r2SCAN+SOC gives monoclinic Hf5TiMo2Ga4 intermetallic in Cm an electronic DOS in a window of about ±0.4 eV centered on the Fermi energy of 0.389 states/eV per atom and a ΔE_mix vs. Cmmm Ti3MoGa2 and Cmmm Hf3MoGa2 of 19.68 meV/atom.
LDA predicts that W2VSi2Ge in Cmmm has an electronic DOS in a window of about ±0.2 eV centered on the Fermi energy of 0.680 states/eV per atom.
GW (G₀W₀@r2SCAN) gives CaZrH6 in Fm-3m a theoretical minimum vertical band gap of 5.394 eV.
AM05 gives CuZn6 in Fm-3m an average volume per atom of 15 Å³ per atom.
PBEsol predicts that orthorhombic potassium lithium titanium selenide K2Li2TiSe4 in C222 (+2.25% shear strain between [100] and [001]) has a min. optical phonon freq. at Γ (imag. as negative) of 29.09 cm-1, a mean clamped-ion dielectric constant of 4.499 and a zero-frequency electronic refractive index (directional average) of 2.121.
PBEsol predicts that monoclinic barium strontium bismuth sulfide BaSrBi2S5 in Cm has an E_f of -1.1 eV per atom.
PBE0 predicts that monoclinic silver indium gallium telluride Ag3InGa2Te6 in C2 has a theoretical bandgap energy of 1.2 eV.
PET-MAD-S 1.6 (machine-learned potential) gives rhombohedral Pb4SnS4Se in R-3m (+1% biaxial strain in the (0001) plane) an average volume per atom of 27 Å³ per atom.
r2SCAN gives monoclinic strontium calcium thallium arsenide SrCa2Tl2As4 in C2/m a min. optical phonon freq. at Γ (imag. as negative) of 42.10 cm-1.
HSE06 gives K3Sc2AlSb3H3 in R3 a min. optical phonon freq. at Γ (imag. as negative) of 32.85 cm-1.
r2SCAN+D4 gives MgCaO2 in R3m (at 4 GPa) (remark: without LO-TO splitting) a maximum zone-center phonon frequency (no LO-TO splitting) of 590 cm-1.
r2SCAN predicts that orthorhombic lithium gold sulfide LiAuS in Cmme has a mean clamped-ion dielectric constant of 5.948 and a zero-frequency electronic refractive index (directional average) of 2.439.